DFT results

PBEsol gives Hf2N2O (P2) an energy relative to the P2/c order of 2.283 meV/atom.